Simulation summary

[GGA-PBEsol] Sr2Ir3Rh (space group R-3m): D(E) averaged from about 0.4 eV below to about 0.4 eV above EF = 1.018 states/eV per atom